Within PBEsol, cubic LiScPtSn [#216] is found to have a lowest zone-centre optic mode frequency (negative when imaginary) of 140.5 1/cm, an average ε_∞ of 17.69, a direction-averaged n(0) of 4.206 and a double refraction (n_e − n_o) of 0.000.
rhombohedral Pd3CuNi2In6 [#148] (constrained to the Pd3CuAu2In6 lattice) was studied in SevenNet-l3i5 (machine-learned potential), where its lowest zone-centre optic mode frequency (negative when imaginary) equals 39.22 1/cm.
Within HSE06, ZrSi2C3 [Imm2] (+1.5% uniaxial strain along [010]) is found to have a calculated band-gap energy of 1.1 eV.
monoclinic Sc2SiGeO7 [#8] (under biaxial strain of -1.5% in the (001) plane) was studied in AK13, where its average ε_∞ equals 3.368 and its direction-averaged n(0) equals 1.835.
monoclinic CaAu2P [#8] was studied in rev-vdW-DF2, where its formation energy from the elements equals -0.6 eV per atom.
monoclinic La4NiPt3Si4 [#5] (under 1.5 GPa) was studied in PBEsol, where its lowest zone-centre optic mode frequency (negative when imaginary) equals 60.61 1/cm.
tetragonal Hf4RhIn [#123] was studied in r2SCAN+rVV10, where its average DOS within approximately ±0.2 eV of the Fermi level equals 0.602 states/eV per atom.
Within PBEsol, TiVSi [P4/nmm] (+2% uniaxial strain along [100]) (remark: without LO-TO splitting) is found to have a highest optical phonon frequency at Γ of 414 1/cm.
Within LDA, SrZnInGa2 [C2] is found to have a calculated band-gap energy of 0.0 eV.
delafossite AgAlO2 [R-3m] (+2.4% biaxial strain in the (10-10) plane, other dimensions held) was studied in PET-OMAD-S (machine-learned potential), where its total energy per atom referenced to zero strain equals 16.48 meV/atom and its average in-plane stress (tensile positive) equals 9.340 GPa.
Within HSE06, monoclinic ordered Rb0.5K0.5O [#15] is found to have a shortest K–neighbor distance in the first coordination shell of 2.688 Å and a maximum first-shell K–neighbour separation r_max of 2.885 Å.
Within HSE06, monoclinic Sr3Al2As3P [#5] (under uniaxial strain of -2.4% in the [100] direction) is found to have a cell volume per atom of 26 Å³ per atom.
tetragonal MnGaSi [#139] (under biaxial strain of -1% in the (001) plane) was studied in SG4, where its average DOS within approximately ±0.2 eV of the Fermi level equals 0.694 states/eV per atom, its total energy per atom referenced to zero strain equals 2.633 meV/atom and its average in-plane stress (tensile positive) equals -3.149 GPa.
Within PBEsol, tetragonal GaAl2BN4 [#121] ((001) biaxial strain, ε_∥ = -3%, ε_⊥ = 0) is found to have a calculated band-gap energy of 3.1 eV.
Within r2SCAN, monoclinic GdSnO [#12] is found to have a speed of sound (longitudinal, polycrystalline) of 4.258 km/s, a v_t (polycrystal) of 2.385 km/s and a Debye temperature from elastic constants of 285.7 K.
Within HSE12s, hexagonal Ti4RuAlC2 [#187] is found to have a calculated band-gap energy of 0.0 eV.
orthorhombic Al3PSb2 [#44] (under biaxial strain of +3% in the (001) plane) was studied in r2SCAN, where its cell parameter a equals 4.323 Å, its b-axis lattice constant equals 12.98 Å, its unit cell dimension c equals 5.757 Å, its mass density equals 3.653 g/cm³, its average nearest-neighbour interatomic distance equals 2.503 Å and its shortest Sb–neighbor distance in the first coordination shell equals 2.668 Å.
dolomite-type SrMgC2O6 was studied in PBEsol, where its static relative permittivity equals 9.
orthorhombic Cu2GeS3 [#44] was studied in LDA, where its cell volume per atom equals 17 Å³ per atom.
Within PBEsol, cubic RuNiMgGa [#216] (remark: without LO-TO splitting) is found to have a highest optical phonon frequency at Γ of 338 1/cm.
Within HSE12s+SOC, cubic LiCu2Si [#225] (remark: without LO-TO splitting) is found to have a highest optical phonon frequency at Γ of 421 1/cm.
monoclinic La3Bi6SbAs2 [#12] ((010) biaxial strain, ε_∥ = +1%, ε_⊥ = 0) was studied in r2SCAN (remark: without LO-TO splitting), where its highest optical phonon frequency at Γ equals 131 1/cm.
Within SCAN+rVV10, cubic NaCaCdSb [#216] is found to have a cell volume per atom of 27 Å³ per atom.
Within MS-PBEl, cubic InPO4 [#216] (remark: doubtful) is found to have a directional harmonic mean hole mass ⟨1/m_h*⟩⁻¹ of 4.232 m_e.
cubic Fr2LuInI6 [#225] was studied in r2SCAN+D3(BJ)-ATM, where its directional harmonic mean hole mass ⟨1/m_h*⟩⁻¹ equals 0.494 m_e.
rhombohedral ordered Sc0.4In0.4Al0.2N [#166] was studied in PBEsol (remark: without LO-TO splitting), where its highest optical phonon frequency at Γ equals 661 1/cm.
tetragonal ordered CoAlSi0.75Ge0.25 [#107] was studied in r2SCAN, where its mass density equals 5.225 g/cm³, its average nearest-neighbour interatomic distance equals 2.393 Å, its cell parameter a equals 5.394 Å, its unit cell dimension c equals 10.93 Å, its average bond length from Ge to its 10 closest atoms equals 2.605 Å and its average bond length from Si to its 10 closest atoms equals 2.563 Å.
Within PBEsol, beta-Ga2O3 [C2/m] (at 5 GPa) (remark: without LO-TO splitting) is found to have a highest optical phonon frequency at Γ of 756 1/cm. As measured, Ga2O3 (β, C2/m) at ambient pressure has a highest zone-centre phonon of 766.7 cm⁻¹ (298 K, Ag(10), highest Raman-active mode).
tetragonal ordered TlCd0.5Zn0.5F3 [#123] (under biaxial strain of +2.4% in the (001) plane) was studied in HSE06, where its calculated E_g^dir equals 5.052 eV, its total energy per atom referenced to zero strain equals 6.088 meV/atom and its average in-plane stress (tensile positive) equals 2.623 GPa.
Within MACE-MPA-0+D3(BJ) (machine-learned potential), triclinic ordered Cu2SnSe1.5S0.5Te [#1] is found to have a formation energy from the elements of -0.2 eV per atom.
monoclinic ordered Ba0.5Sr1.5Pd2Ag [#5] was studied in r2SCAN, where its average bond length from Sr to its 15 closest atoms equals 3.504 Å and its average bond length from Ba to its 15 closest atoms equals 3.515 Å.
Within MS-B86bl, GeSi3O8 [Pmmm] is found to have a cell volume per atom of 8 Å³ per atom.